formula & case & method & remark & result \\
\hline
interstitial B at the coincidence interface of Si-terminated CoSi2(111) with N-terminated wurtzite AlN(000-1) & one impurity atom per 1.10 nm², near-coincidence match of 9:13 surface cells, in-plane rotation 13.9°, misfit accommodated by straining AlN 0.7% and 0.7% & DFT-r2SCAN & not checked against measurements; an idealized interface, with no sites tried inside the AlN; it's nearly two separate defects in one place; may depend strongly on the coverage; on the faces it's nearly two separate defects; the conductor would break within itself first & free-surface segregation energy from its most stable form, which pushes one Co off its site into an interstice, in bulk CoSi2 (negative if bound) (solute on the CoSi2 fracture surface) -1.02 eV \\
interstitial B at the Σ5 (310)[001] symmetric tilt grain boundary in fluorite CoSi2 & one solute atom per 0.89 nm² & DFT-r2SCAN & not checked against measurements; it's nearly two separate defects in one place; may depend strongly on the coverage; the host has moments that may be an artifact; the fracture surfaces are metastable & free-surface segregation energy from its most stable form, which pushes one Co off its site into an interstice, in bulk CoSi2 (negative if bound) (solute at its most stable site on either fracture surface) -1.09 eV \\
interstitial F at the coincidence interface of Si-terminated CoSi2(111) with Ti(0001) & one solute atom per 0.86 nm², matched at 7:12 surface cells, rotated by 10.9°, Ti strained by -2.2% and -2.2% & DFT-r2SCAN & not checked against measurements; an idealized interface, with no sites tried inside the Ti; the partner has distorted; the fracture surfaces are metastable; the host has moments that may be an artifact; the interface was relaxed in a higher electronic state; the conductor would break within itself first & free-surface segregation energy from its most stable form, which pushes one Co off its site into an interstice, in bulk CoSi2 (negative if bound) (solute on the Ti fracture surface) -4.96 eV \\